When Sc₂Zn₃Sn₃ [Pmmm, #47] is calculated with r2SCAN, the formation energy is -0.32 eV per atom.